First-principles data

We ran r²SCAN+rVV10 on the reaction O-H* + O-P(NMe2)2* → (O)2P(NMe2)* + HNMe2 (later ligand exchange; following O-H* + P(NMe2)3 → O-P(NMe2)2* + HNMe2; the grafted P is bonded to one O of the surface) on amorphous SiO2 with 4.1 OH per nm² (1.45 nm² cell) (remark: one patch of a glass that a learned potential made) and found that its calculated gap of the thin slab with its surface states (before the step) is 4.56 eV, its calculated gap of the thin slab with its surface states (at the transition state) is 3.44 eV and its calculated gap of the thin slab with its surface states (after the step, with any gaseous product gone) is 4.79 eV.